compound & case & method & remark & result \\
\hline
Sc-substituted polar orthorhombic Hf$_{0.5}$Zr$_{0.5}$O$_2$ with Sc on 6.25% of cation sites and 1.56% of the O sites vacant to compensate it & (111) film, 0% biaxial strain, Hf$_{15}$Zr$_{15}$Sc$_2$O$_{63}$ SQS cell, homogeneous polarization switching via the tetragonal phase & r²SCAN & not checked against measurements & energy barrier to polarisation reversal, ΔE$_b$ 48.6 meV per formula unit; ΔE between final and initial polarization states, E$_{final}$ − E$_{initial}$, with dopants kept on their original sites 6.4 meV per formula unit; P$_s$ = ΔP/2 along the c axis 48.4 μC cm⁻² \\
Cr-substituted polar orthorhombic Hf$_{0.5}$Zr$_{0.5}$O$_2$ with Cr on 6.25% of cation sites and 1.56% of the O sites vacant to compensate it & stress-free boundary conditions, one quasirandom Hf$_{15}$Zr$_{15}$Cr$_2$O$_{63}$ simulation cell, whole-cell polarization switching that swaps polar and spacer layers & HSE06 on r2SCAN+rVV10 geometries & not checked against measurements; the band's highest image may be no saddle; may be too low, as this method's own top may lie elsewhere; another path to the same state is lower & energy barrier to polarisation reversal, ΔE$_b$ 33.5 meV per formula unit \\
Al,Ta-codoped polar orthorhombic HfO$_2$ (Pca2₁) with 12.5% Al and 12.5% Ta on the cation sites & stress-free boundary conditions, one quasirandom Hf$_{24}$Al$_4$Ta$_4$O$_{64}$ simulation cell, whole-cell polarization switching that swaps polar and spacer layers & r2SCAN+rVV10 & not checked against measurements & energy barrier to polarisation reversal, ΔE$_b$ 16.1 meV per formula unit; ΔE between final and initial polarization states, E$_{final}$ − E$_{initial}$, with dopants kept on their original sites 6.3 meV per formula unit; P$_s$ = ΔP/2 along the c axis 36.7 μC cm⁻² \\
wurtzite-structure Al$_{0.83}$Sc$_{0.17}$N with 8.33% of its cation sites occupied by Y & cell relaxed to zero stress, single Al$_{36}$Sc$_8$Y$_4$N$_{48}$ SQS, lowest-energy polarization inversion path found with no imposed uniformity, 48 f.u. & LDA & not checked against measurements & energy barrier to polarisation reversal, ΔE$_b$ 64.2 meV per formula unit \\